First-principles data

Formula, Space group, Case, Theory, Remark, Substitution energy [eV]
marcasite-type RuSb2, Pnnm, "Sb-site Bi, 1 in 16", PET-MAD-S 1.6+D3(BJ) (machine-learned potential), -, 0.56
zirconium tin selenide (ZrSnSe4), -, "Sn-site In in a sheet, 1 in 6", DFT-PBE, doubtful: it includes the strain energy of another functional's geometry, 0.05
wurtzite InN, P63mc, "C substituting for N, under -1.5% of biaxial strain in the (0001) plane, 1 in 18", DFT-PBEsol, -, 3.26
GaIn3P3Sb, R3m, "Ga-site Sn, 1 in 4", r²SCAN+SOC, doubtful: it includes the strain energy of another functional's geometry, 1.25
S2Se2TiZr, P3m1, "S-site Br (next to 3 Ti), 1 in 8", PBE+D3(BJ), -, -0.21
delafossite AlCuO2, R-3m, "Cu-site Mn, 1 in 7", DFT-r2SCAN, -, -0.23
AlGa2N2P, Cm, "P-site As (site 1 of 2), 1 in 6", DFT-PBE, doubtful, 0.77
cubic PdSe2, -, "Pd-site Cu, 1 in 8", PW91, doubtful: it includes the strain energy of another functional's geometry, 0.53
β-N4Si3, -, "N-site C (site 2 of 2), 1 in 16", PBE+D3(BJ), doubtful: it includes the strain energy of another functional's geometry, 3.45
copper oxide (Cu2O), Pn-3m, "Cu-site Zn, 1 in 32", DFT-PBEsol, -, 0.21
TiNbCo6 intermetallic, P4/mmm, "Nb-site Ta, 1 in 4", DFT-r2SCAN, -, -0.24
osmium silver sulfide (OsAgS3), R3c, "Os-site Ru, 1 in 6", PET-OMAD-S (machine-learned potential), -, -0.48
SnCuO2, P4mm, "Cd substituting for Cu, 1 in 8", DFT (LDA), doubtful: it includes the strain energy of another functional's geometry, -1.06
Cd4Se3Te, P3m1, "Sb substituting for Cd (site 2 of 4), 1 in 16", DFT-PBEsol, doubtful, 2.13
AlScGaN3, I4mm, "Cd substituting for Ga, 1 in 5", PET-MAD-S 1.6 (machine-learned potential), -, 2.53
LiAg7 intermetallic, Fm-3m, "Ag-site Cu (next to 12 Ag), 1 in 28", DFT (LDA), -, 0.28
calcium copper phosphide (CaCuP), P63/mmc, "P-site Ge, 1 in 8", DFT (LDA), doubtful: it includes the strain energy of another functional's geometry, 1.36
AgCu5Sn2, Amm2, "Co substituting for Cu (site 1 of 3), 1 in 20", SevenNet-0 (machine-learned potential), -, 0.36
BaPd2P2, Fmmm, "As substituting for P (4-fold site), 1 in 12", PET-OMat-S (machine-learned potential), -, 0.12
niobium tungsten selenide (NbW3Se8), Pmm2, "W-site Mo (site 3 of 3), 1 in 6", DFT (LDA), doubtful: it includes the strain energy of another functional's geometry, -0.48
Cd3S2Se, P-3m1, "S-site N, 1 in 8", MACE-MPA-0 (machine-learned potential), -, 3.16
zinc blende GeSi, -, "Si-site Ga, 1 in 16", DFT-PBEsol, -, 0.15
SrTl intermetallic, P4/mmm, "Sr-site Ba, under +2.4% of biaxial strain in the (001) plane, 1 in 16", DFT-PBEsol, -, 0.06
Zr2N, P42/mnm, "C substituting for N, 1 in 8", DFT-PBEsol, -, 2.19
Al2As3Ga2Sb, C2, "Al-site Si (next to 4 As), 1 in 12", DFT-r2SCAN, doubtful: it includes the strain energy of another functional's geometry, 2.27
high-pressure rhombohedral ClKO3, -, "K-site Rb, 1 in 7", PET-OMat-S (machine-learned potential), doubtful: it relaxed to a cell whose proportions differ from the given one's by over 8%, 0.00
Ga2SSe, P63mc, "S-site As, under -1.5% of biaxial strain in the (0001) plane, 1 in 8", PET-OMat-S+D3(BJ) (machine-learned potential), -, 1.80
CGeSi4, P3m1, "Ge-site As, 1 in 4", DFT-r2SCAN, -, 0.99
LiMg6MnO8, P4/mmm, "Cl substituting for O (next to 6 Mg), 1 in 16", DFT-PBE, doubtful: it includes the strain energy of another functional's geometry, 4.64
cubic BaO3Zr, Pm-3m, "Zr-site Sn, 1 in 8", DFT (LDA), -, 5.17
HfO8Si2Sn, I-4m2, "Si-site Bi (site 2 of 2), 1 in 6", PET-OMat-S (machine-learned potential), -, 8.82
yttrium scandium indium nitride (Y2ScInN4), C2/m, "In-site Sn, 1 in 4", r²SCAN+SOC, doubtful: it includes the strain energy of another functional's geometry, 1.05